{"formula": "boron nitride (BN)", "sg": "P63mc, no. 186", "xc": "GW (G0W0@r2SCAN)", "calculated electronic band gap [eV]": 7.79, "experiment": "BN (hexagonal, P63/mmc): band gap = 6.4 eV (approximate)"}
{"formula": "silica (SiO2)", "sg": "C2/m, no. 12", "xc": "r2SCAN meta-GGA", "calculated electronic band gap [eV]": 5.99, "experiment": "SiO2 (amorphous, fused silica): band gap = 8.9 eV"}